DFT results

When cubic BaCl₂ is calculated with r2SCAN, the ε_∞ is 2.80.